According to PBE, the (110) facet of inverse perovskite Ba3PbO (space group #221) has a specific surface energy of 0.42 J/m^2.